Crystal  Space group  Case  Method  Remark  Result  experiment
IrRuHfY  I4/mmm, no. 139  -  r²SCAN  -  ρ 12.64 g cm⁻³; ⟨d_NN⟩ 2.833 angstrom; a-axis lattice constant 4.636 angstrom; cell parameter along the c axis 13.71 angstrom; average distance from Ir to its 13 nearest neighbors 3.024 angstrom; average distance from Ru to its 13 nearest neighbors 3.023 angstrom  -
AcSr2NaTe2Se2  P2/m, no. 10  +3% strain along [010], no Poisson relaxation  r²SCAN  -  static dielectric constant κ 15  -
CoPSe  P2_13, no. 198  in the unit cell of RhPSe  r²SCAN  without LO-TO splitting  highest Γ-point phonon frequency 361 cm⁻¹  -
Cd4SSe2Te  R3m, no. 160  in the unit cell of Hg4SSe2Te  PBEsol  -  calculated energy gap 0.0 eV  -
GaIn3Se3S  Cm, no. 8  -  HSE06+D3(BJ)  -  bulk modulus B_0 34 GPa  -
AlP  P4_2/mnm, no. 136  -  r2SCAN+D3(BJ)  -  mean electronic dielectric constant ε_∞ 7.101; orientationally averaged refractive index in the long-wavelength limit 2.665; Δn (n_e − n_o) -0.043  AlP (F-43m): electronic permittivity = 7.56, refractive index = 2.97 (at the band-gap energy)
Sn2LiCl5  P1, no. 1  -  PBEsol  -  softest optical mode frequency at q = 0 (negative if unstable) 28.33 cm⁻¹; mean electronic dielectric constant ε_∞ 4.432; orientationally averaged refractive index in the long-wavelength limit 2.105  -
TiPb2Se2S2  Fmm2, no. 42  in the unit cell of Cd2TiSe2S2  PBEsol  without LO-TO splitting  highest Γ-point phonon frequency 396 cm⁻¹  -
BiInY2O7  Ama2, no. 40  -  r²SCAN  -  ρ 6.875 g cm⁻³; ⟨d_NN⟩ 2.127 angstrom; a-axis lattice constant 7.623 angstrom; b-axis length 10.53 angstrom; cell parameter along the c axis 7.383 angstrom; average distance from Y to its 7 nearest neighbors 2.382 angstrom  -
Ga3RuCaLi  R3m, no. 160  (0001) plane strained biaxially by +1.5%, remaining dimensions unchanged  HISS+SOC  -  calculated energy gap 0.0 eV  -
Pb4S2SeTe  C2/m, no. 12  -  r²SCAN  doubtful  electron band mass 0.16 m0  -
Ta2VCN2  Ama2  -  r2SCAN+rVV10  -  E_form -1.0 eV/atom  -
Ag3Pt  P4/mmm, no. 123  -  r²SCAN  -  ρ 12.95 g cm⁻³; ⟨d_NN⟩ 2.844 angstrom; a-axis lattice constant 2.848 angstrom; cell parameter along the c axis 8.201 angstrom; Ag-site bond length averaged over the 12 nearest neighbours 2.872 angstrom  -
Cd5S2SeTe2  C2/m, no. 12  -  MACE-MPA-0 (machine-learned potential)  -  average volume per atom 25 Å³ per atom  -
AlGa3N2P2  P3m1, no. 156  uniaxially strained by +1.5% along [11-20]  vdW-DF-C09  -  DOS within ~0.2 eV of E_F 0.084 states/eV per atom  -
Ti4BO  P2/m, no. 10  -  MACE-MPA-0 (machine-learned potential)  -  softest optical mode frequency at q = 0 (negative if unstable) 144.1 cm⁻¹  -